Computed values

Compound; System; Method; Remark; Result
amorphous In-Ga-Zn oxide (In:Ga:Zn = 2:1:1); "O atom (neighbours Ga at 1.80 Å (which has 4 O), Zn at 1.91 Å (4 O), In at 2.19 Å (5 O); 2.47 Å from the defect) at interstitial H (charge -1; as H on metal; nearest metals In at 1.8 Å, Zn at 2.0 Å, In at 2.8 Å, In at 2.9 Å and Ga at 2.9 Å)"; r2SCAN ΔSCF; "not checked against measurements; a learned potential made the glass; usually not the lowest form at this charge; without the cell's charged background, about 0.2 eV higher per unit of positive charge"; O 1s core-level shift (CLS) from the mean O binding energy in the pristine film -0.39 eV
TiO2 in the rutile structure; (111) film at -0.5% biaxial strain, space group C2/m, the ideal rutile cell's axes a ≤ b; PBEsol on r2SCAN+rVV10 geometries; not checked against measurements; "a-axis Born effective charge averaged over the Ti atoms 6.33 e; average Born dynamical charge of Ti along b 6.33 e; average Born effective charge of Ti along the c axis 7.63 e; a-axis Born effective charge averaged over the O atoms -3.16 e; average Born dynamical charge of O along b -3.16 e; average Born effective charge of O along the c axis -3.81 e"